Calculated properties

amorphous HfO2 with 6.7 OH per nm², tetrakis(ethylmethylamido)hafnium adsorbed on a full inhibitor layer of (dimethylamino)trimethylsilane (bound by SiMe3(NMe2) + H* → SiC3H9* + C2H7N; 2.5 per nm²), less one molecule per cell,, 1.19 nm² cell / r2SCAN+rVV10 (remark: crowded by its periodic images; one patch of a glass that a learned potential made) / shortest H–Hf distance between the molecule and the surface (H in the molecule, Hf in the surface) 3.14 Å / height of the precursor Hf atom above the topmost heavy atom of the undisturbed layer 0.4 Å / net molecular charge in the adsorbed state (Bader partitioning) 0.01 e